Simulation summary

PBE0 run on ScGaMgO4 (R3m), Li substituting for Mg, 1 in 4 finished: calculated gap between filled and empty levels = 0.000 eV, net spin moment of the cell = 1 μB, largest spin moment on one atom = 0.235 μB
HSE run on Pt7Sn3 (110) (C2/m, #12), thickness t = 7.6 Å finished: work function = 4.94 eV
r²SCAN run on La3CrAl3Ge2 (10-10) (P-62m, #189), thickness t = 18.6 Å finished: work function = 2.60 eV
GGA-PBEsol run on Ge5C3 (I-42m) finished: elastic Debye temperature = 578.2 K